compound	case	theory	remark	result
slab model of the monoclinic Hf0.5Zr0.5O2 (001) surface (P21/c, free-standing, 6 cation layers)	Hf/Zr alternating plane by plane, 2×1 in-plane cell, unpassivated	r²SCAN+rVV10	not checked against measurements; the k-mesh can miss a band edge	depth of the valence band maximum below the higher of the two surface vacuum levels 7.81 eV; depth of the valence band maximum below the lower of the two surface vacuum levels 7.33 eV; electron affinity (EA) at the higher-vacuum-level face 3.73 eV; E_vac − E_CBM on the side where the vacuum level is lower 3.25 eV; calculated energy gap (counting any surface states) 4.1 eV
slab model of the monoclinic HfO2 (101) surface (P21/c, free-standing, 8 cation layers)	uncovered surfaces	r²SCAN+rVV10	not checked against measurements; the k-mesh can miss a band edge	IP (average of both sides) 6.42 eV; mean electron affinity of the two faces 1.77 eV; calculated energy gap (counting any surface states) 4.7 eV
Pca2_1 ZrO2 (101) slab in vacuum (8 cation layers)	biaxially strained by -3%, positive and negative faces capped with OH⁻ and H⁺ respectively, 1 of each per 35 Å² cell, polar axis [001]	r²SCAN+rVV10	the same calculation in HSE06 missed its lab check; sensitive to the arrangement of H; the k-mesh can miss a band edge	ionisation energy from the bulk band edge (polarisation's positive face) 6.33 eV; ionization energy from the bulk VBM at the negative polar surface 6.40 eV